PET-MAD-S 1.6+D3(BJ) (machine-learned potential) predicts that InGa2As3 (space group P3m1) has a volume per atom of 24.3 Å³/atom.

r²SCAN gives Co1 Ga5 Sc1 (space group P4/mmm) an electronic DOS in a window of about ±0.2 eV centered on the Fermi energy of 0.278 states/eV per atom.

optB88-vdW predicts that PdHg2Zn (space group Pmm2) (+3% biaxial strain in the (001) plane, other dimensions held) has a calculated VBM–CBM gap of 0.00 eV.

GFN1-xTB (tight binding) predicts that B5 N6 Sb1 (space group Amm2) has a volume per atom of 10.3 Å³/atom.

MACE-MPA-0+D3(BJ) (machine-learned potential) gives Ca2 I2 O1 (space group Cmmm) (remark: without LO-TO splitting) an ω_max(Γ) of 355 cm-1.

SCAN gives Al1 In2 P1 Sb2 (space group I4̄m2) (remark: doubtful: it includes the strain energy of another functional's geometry) a formation energy of -0.21 eV/atom.

MACE-MPA-0 (machine-learned potential) predicts that Ga1 N5 Sr6 (space group P6₃/mcm) has a bulk modulus B_0 of 60 GPa.

PBE gives chalcopyrite lithium indium telluride (+4.5% biaxial strain in the (001) plane, other dimensions held) a frequency of the lowest Γ-point optical mode (negative values denote imaginary frequencies) of 48.31 cm-1.

LDA gives ordered MoS₀.₅Se₁.₅ (space group P3m1) (-0.75% biaxial strain in the (0001) plane) a calculated minimum vertical band gap of 1.346 eV.

PBEsol predicts that As3 Lu1 W1 (space group R3̄c) has a ρ of 9.359 g cm⁻³, a mean nearest-neighbor separation of 2.560 Å, a unit-cell parameter a of 7.168 Å, a unit-cell edge length c of 13.96 Å and a ⟨d⟩ from the Lu site to its 11 NNs of 3.150 Å.

PBE predicts that Al1 In1 O7 Zn4 (space group P6₃/mmc) has a formation energy of -1.76 eV/atom.

PBEsol gives C2 Ca3 Sn2 Zr3 (space group P4̄m2) (+0.5% biaxial strain in the (100) plane) a unit-cell edge length c of 9.417 Å, a ρ of 5.253 g cm⁻³, a mean nearest-neighbor separation of 2.506 Å, a distance from carbon to the closest atom in its first coordination shell of 2.217 Å, a maximum distance from C to its first-shell neighbors of 2.491 Å and a relative change in the (100) interplanar spacing of -0.202 %.